{"formula": "gaseous Mg(acac)2(NHMe2)", "case": "acac: acetylacetonato", "xc": "PBE0-D3(BJ)", "shortest center-to-ligand Mg-O distance [Å]": 1.977, "upper end of the range of central Mg to ligand O distances [Å]": 2.022, "Mg-N bond distance, center to ligand [Å]": 2.186, "IAO net atomic charge on the central magnesium atom [e]": 1.64, "Q_Bader of the central Mg [e]": 1.76}
{"formula": "a-Si3N4 surface bearing 4.3 NH2 groups and 4.3 NH groups per nm²", "case": "HfCl4 adsorbed on a full inhibitor layer of benzenethiol (bound by PhSH + NH2* → C6H5S* + NH3; 3.4 per nm²), surface cell area 1.16 nm²", "xc": "ωB97M-V//r2SCAN+rVV10", "remark": "not checked against measurements; one patch of a glass that a learned potential made; the slab has a lower form", "E_ads of the molecule (negative = bound) [eV]": -0.55}
{"formula": "gaseous BMe2(OAc)", "case": "name: (acetato)dimethylborane", "xc": "ωB97M-V without VV10//ωB97X-D3(BJ)", "permanent electric dipole moment [D]": 2.85}
{"formula": "the gas-phase insertion SiHCl3 + SiF2 → SiHCl2SiClF2", "xc": "ωB97X-D3(BJ)", "entropy of reaction at 298 K and 1 bar [J/(mol K)]": -159.7, "zero-point energy correction to the reaction enthalpy [kJ mol⁻¹]": 6.6}
{"formula": "Zn2SiO4 (amorphous)", "case": "reaction Si-O + HF → Si-F + H-O of one molecule with one Si-O bond, at one 1.6 Å bond picked for a low transition state, with the attacked Si bonded to 4 O, and the leaving O to 1 Si and 1 Zn at an angle of 109° to the bond, in the product", "xc": "r2SCAN+rVV10", "remark": "a learned potential made the glass; other bonds change too", "interatomic distance from the attacked Si center to the leaving-group O [Å]": 2.89, "Si–F distance (attacked atom to the molecule's F) [Å]": 1.62, "separation between the incoming molecule's F and the transferred H [Å]": 2.25, "distance between the leaving O and the transferred H [Å]": 0.99}
{"formula": "(0001)-oriented α-quartz (SiO2) with surface fluorine at an areal density of 9.7 atoms/nm²", "case": "etch step (*O)SiF3 + FNO(g) → *ONO + SiF4(g) (FNO breaking the last Si-O back bond; once the site has reacted with 1 HF), cell area 1.44 nm²", "xc": "HSE06-D3(BJ)//r2SCAN+rVV10", "remark": "not checked against measurements", "adsorption energy ΔE_ads of the unreacted species (more negative = more strongly bound) [eV]": -0.15, "reaction energy from separated reactants to separated products [eV]": -0.07, "final-state energy relative to the separated reactants (products still adsorbed) [eV]": -0.26, "desorption energy E_des of the volatile product [eV]": 0.18}
{"formula": "gas-phase ligand exchange MoH2Cp2 + Al(CH3)3 → MoH(CH3)Cp2 + AlH(CH3)2", "xc": "r2SCAN-D4//ωB97X-D3(BJ)", "remark": "not checked against measurements", "activation enthalpy ΔH‡ at 298 K for the singlet pathway from isolated reactants [kJ mol⁻¹]": 132.2}
{"formula": "a-InGaZnO4 (cooling rate 3 K/ps)", "case": "O atom (bonded to 3 In; 3.06 Å from the defect) at interstitial H (charge -1; as H on metal; nearest metals In at 1.9 Å, Zn at 1.9 Å, Zn at 2.5 Å, In at 3.2 Å and In at 3.3 Å)", "xc": "r2SCAN", "remark": "not checked against measurements; a learned potential made the glass; usually not the lowest form at this charge; includes a lasting rearrangement of the glass; without the cell's charged background, about 0.2 eV higher per unit of positive charge; with the core hole its sign may differ", "initial-state oxygen 1s core-electron binding energy minus its mean value in the film without defects [eV]": -0.36, "initial-state O 1s core-level binding energy shift relative to the same atom in the defect-free structure [eV]": 0.29}
{"formula": "5-layer stack of WSe2 in AbA BcB CaC AcA BaB stacking", "case": "stacking listed bottom to top, anions in uppercase", "xc": "rev-vdW-DF2 with spin-orbit coupling", "remark": "not checked against measurements", "vacuum-aligned VBM at Γ (upper-side vacuum) [eV]": -4.999, "projected weight of the highest-energy valence band state on layer 1 from the bottom [%]": 2, "projected weight of the highest-energy valence band state on layer 2 from the bottom [%]": 17, "projected weight of the highest-energy valence band state on layer 3 from the bottom [%]": 41, "projected weight of the highest-energy valence band state on layer 4 from the bottom [%]": 33, "projected weight of the highest-energy valence band state on layer 5 from the bottom [%]": 7}
{"formula": "stack of MoS2, WS2 and WS2 (bottom to top) in AbA BaB CbC stacking", "case": "stacking listed bottom to top, anions in uppercase, layers strained to a common in-plane lattice constant", "xc": "rev-vdW-DF2 with spin-orbit coupling", "remark": "not checked against measurements", "vacuum-aligned VBM at Γ (upper-side vacuum) [eV]": -5.403, "projected weight of the highest-energy valence band state on layer 1 from the bottom [%]": 16, "projected weight of the highest-energy valence band state on layer 2 from the bottom [%]": 62, "projected weight of the highest-energy valence band state on layer 3 from the bottom [%]": 22, "vacuum-aligned CBM at fractional position 0.53 along Γ→K (top-side vacuum reference) [eV]": -4.350, "contribution of layer 1 from the bottom to the conduction band minimum [%]": 39}
{"formula": "Al(CH3)3 adsorbed on Ru(0001)", "xc": "rev-vdW-DF2", "remark": "this method missed its lab check; some starts fell apart, so it may be short-lived", "adsorption energy E_ads (negative = bound) [eV]": -1.86, "formation energy referenced to solid Al and gas-phase CH4 and H2 [eV]": 0.15}
{"formula": "Mo(110)-(2×1)-O (θ = 1/2, 3-fold hollow sites)", "case": "C atom (in C2H5; bonded to 2 H and C, and to 2 Mo of the surface) of reacted GaEt3 (split into C4H10Ga (on O) and C2H5 (on Mo)), adsorption density 0.89 nm⁻²", "xc": "r2SCAN+rVV10", "remark": "other products may be lower", "C–H bond length [Å]": 1.10, "internuclear distance of the carbon-carbon bond [Å]": 1.52, "distance from C to the nearest surface Mo atom [Å]": 2.30, "distance from C to the farthest surface Mo atom bonded to it [Å]": 2.43, "height relative to the topmost heavy atom of the surface before adsorption [Å]": 0.9}
{"formula": "3C-SiC", "case": "fluorine interstitial defect, defect charge +1, concentration 1e20 cm⁻³, carrier-phonon scattering not included", "xc": "HSE06 (partly with r2SCAN force constants) + T-matrix and Boltzmann transport", "remark": "the same calculation in r2SCAN missed its lab check on dopants that give free carriers; the defect's scattering is probably a little low; may not be converged in the phonon mesh; from a small supercell, whose images affect the defect strongly; rough, as an atom is too loosely held to be harmonic", "lattice thermal conductivity (LTC) at T = 200 K [W/(m·K)]": 470, "lattice thermal conductivity (LTC) at T = 400 K [W/(m·K)]": 238, "lattice thermal conductivity (LTC) at T = 600 K [W/(m·K)]": 162}
{"formula": "CH3CHC* dissociation to CH2CHC* and H* on NiSi(010) with mixed Ni/Si termination (indexed with b < a < c)", "xc": "rev-vdW-DF2", "remark": "this method missed its lab check", "energy barrier for the surface reaction from the adsorbed initial state [eV]": 0.89}
{"formula": "MgO", "case": "lithium interstitial defect", "xc": "HSE06 + a hydrogenic model with r2SCAN's band mass", "remark": "a lower state may be missing; the host's gap may be too narrow; this method missed its lab check", "donor level (0/+1) above E_v [eV]": 6.49, "donor level (0/+1) below E_c [eV]": 0.05}
{"formula": "cerium-doped ZrO2, monoclinic P21/c polymorph, 12.5% cation-site doping", "case": "fully relaxed, single Zr28Ce4O64 SQS", "xc": "LDA", "average low-frequency dielectric constant at constant strain": 21.0, "ε_min^S (static, smallest principal value)": 17.8, "intermediate principal low-frequency dielectric constant at constant strain, ionic plus electronic": 21.6, "largest principal low-frequency dielectric constant, clamped (fixed strain)": 23.7}
{"formula": "In-Ga-Zn oxide (amorphous, 2:1:1 metal atomic ratio)", "case": "O atom (bonded to 3 In at 2.01 to 2.13 Å), defect-free quenched configuration #7", "xc": "LAK on r2SCAN geometries", "remark": "such values missed their lab check; a learned potential made the glass", "¹⁷O QCC (C_Q) [MHz]": 4.45}
{"formula": "the gas-phase reaction cyclo[C(CH3)CH2CH2CH2CH] → cyclo[C(CH3)CHCH2CH2CH] + H", "xc": "rev-vdW-DF2//PBE0-D3(BJ)", "remark": "not checked against measurements", "reaction enthalpy at 298 K [kJ mol⁻¹]": 345.2}
{"formula": "gas-phase reaction [In(OiPr)]2 → 2 In(OiPr)", "xc": "ωB97M-V//PBE0-D3(BJ)", "remark": "not checked against measurements", "ΔH_298K of dissociation [kJ mol⁻¹]": 157.9, "reaction Gibbs free energy at 298 K and 1 bar [kJ mol⁻¹]": 98, "reaction Gibbs free energy at 500 K and 1 bar [kJ mol⁻¹]": 55, "reaction Gibbs free energy at 700 K and 1 bar [kJ mol⁻¹]": 14}
{"formula": "*AlClF → *AlF + *Cl on RuAl(100) (Al-terminated)", "xc": "harmonic transition-state theory on RPBE//rev-vdW-DF2", "log10(k_1/s⁻¹), forward step, T = 200 °C": 9.1, "log10(k_1/s⁻¹), forward step, T = 300 °C": 9.8, "log10(k_1/s⁻¹), forward step, T = 400 °C": 10.3, "base-10 logarithm of the per-site reverse rate constant in s⁻¹ at 300 °C and unit coverages": 10.2}
{"formula": "stannite Cu2ZnGeTe4", "case": "r2SCAN-relaxed structure", "xc": "r2SCAN + SOC", "remark": "without dispersion, so weakly bound layers or chains may lie too far apart; its Fermi surface is small, so slight doping could change this greatly; it has a gap, or nearly one, in some functional, so may be no metal", "v_F (Fermi-surface average) [×10⁵ m/s]": 3.56}
{"formula": "tetragonal P42/nmc Hf0.5Zr0.5O2 with Zn substituting 6.25% of the cation sites and charge-compensating vacancies on 3.12% of the O sites", "case": "fully relaxed, single Hf15Zr15Zn2O62 SQS", "xc": "PBEsol", "remark": "the same calculation in r2SCAN+rVV10 missed its lab check", "average low-frequency dielectric constant at constant strain": 43.4, "ε_min^S (static, smallest principal value)": 21.4, "intermediate principal low-frequency dielectric constant at constant strain, ionic plus electronic": 43.1, "largest principal low-frequency dielectric constant, clamped (fixed strain)": 65.7}
{"formula": "uncovered (110) face of tantalum", "case": "Ru atom (in C8H10O2Ru; bonded to 6 C, and to Ta of the surface) of the adsorbed product of the step Ru(dmbd)(CO)3 → Ru(dmbd)(CO)2* + CO* (dmbd = 2,3-dimethylbutadiene), adsorption density 0.81 nm⁻²", "xc": "r2SCAN+rVV10", "remark": "the product may have lower forms", "smallest bond length d(Ru–C) [Å]": 2.10, "largest bonded Ru–C distance [Å]": 2.26, "Ru–Ta bond length to the surface [Å]": 2.72, "height relative to the topmost heavy atom of the surface before adsorption [Å]": 2.1}
{"formula": "hydroxylated monoclinic HfO2(001) surface (7.6 bridging OH/nm²)", "case": "C atom (in C6H17HfN2O; bonded to 2 H, N and C; one of 2 alike) of the adsorbed product of the step O-Hf(NEtMe)3* + H2O → O-Hf(NEtMe)2(OH)* + HNEtMe (earlier: Hf(NEtMe)4 binds at O-H and loses NEtMe as HNEtMe), adsorption density 0.95 nm⁻²", "xc": "PBEsol ΔSCF on r2SCAN+rVV10 geometries", "remark": "its lab check passed, but had no case like this; the product may have lower forms", "C 1s core-level binding energy (CLBE, from the surface's pre-adsorption vacuum level, aligned to one measured peak) [eV]": 290.32}